{"formula": "LaCu4Ga", "sg": "Cmmm", "xc": "r2SCAN", "volume [Å³ per atom]": 16.1}
{"formula": "AgBiBr4", "sg": "P2/m", "xc": "AFQMC on the volume (with the RPA's size correction)", "volume by AFQMC [Å³ per atom]": 30.55, "correction by AFQMC to the volume [%]": -1.6}
{"formula": "Na3AlAs2", "sg": "Ibam", "case": "(010) face", "xc": "r2SCAN", "ionization energy [eV]": 2.85}
{"formula": "Al6Ge5", "sg": "R-3c", "xc": "HSE06", "calculated least direct gap [eV]": 1.12}
{"formula": "Ta2Cr2C3", "sg": "R-3m", "xc": "r2SCAN", "density [g/cm³]": 10.63, "energy above competing phases [meV/atom]": 29, "cohesive energy [eV/atom]": 6.90, "states at Fermi level [per eV per atom]": 0.24}
{"formula": "HfCr2B2", "sg": "I4/mmm", "xc": "r2SCAN", "formation energy [eV per atom]": -0.51}
{"formula": "ScNi3Si2", "sg": "P6/mmm", "xc": "r2SCAN", "remark": "the magnetic order is undecided", "largest atomic moment [μB]": 0.23, "magnetisation [T]": 0.11, "size of the spin polarisation at Fermi level [%]": 13, "lead of parallel spins over the best other order [meV per magnetic atom]": 4}
{"formula": "La4Pd3Pb4", "sg": "R3", "xc": "r2SCAN", "volume [Å³ per atom]": 28.3}
{"formula": "manganese(II) tellurite", "sg": "Pnma", "xc": "r²SCAN+U", "largest atomic moment [μB]": 4.26, "magnetisation [T]": 0.00, "lead of parallel spins over the best other order [meV per magnetic atom]": -18}
{"formula": "CdZnMnTe3", "sg": "Imm2", "xc": "HSE06", "magnetic moment [μB per atom]": 0.00}
{"formula": "Eu3Pd3ZnAs4", "sg": "Pmmm", "xc": "r2SCAN", "density [g/cm³]": 8.29, "energy above competing phases [meV/atom]": 49, "cohesive energy [eV/atom]": 3.86, "states at Fermi level [per eV per atom]": 0.68}
{"formula": "proustite (silver orthothioarsenite)", "xc": "derived from r²SCAN and from the RPA on formation and cohesion (on r²SCAN's orbitals)", "excess of the RPA's formation energy over the functional's [eV per atom]": 0.02}